α-Al2O3, Mo replacing Al (Mo_Al), charge 0, spin 3/2, about C3 symmetry, nucleus: Al with 6 O at 1.84 to 1.97 Å, 2.84 Å from the atom with the most spin, mean of 3 alike by r2SCAN on HSE06 geometries (remark: the isotropic part lacks core polarization) -> a_iso(²⁷Al) 3.11 MHz, ²⁷Al dipolar hyperfine coupling b (A∥ = a_iso + 2b) 0.69 MHz
wurtzite AlN, Zn–vacancy defect pair (Zn_Al–V_Al), charge -1, spin 3/2, about Cs symmetry, nucleus: Al with 4 N at 1.86 to 1.89 Å, 5.02 Å from the atom with the most spin, mean of 2 alike by HSE06 (remark: the isotropic part lacks core polarization) -> a_iso(²⁷Al) -9.20 MHz, ²⁷Al dipolar hyperfine coupling b (A∥ = a_iso + 2b) 0.36 MHz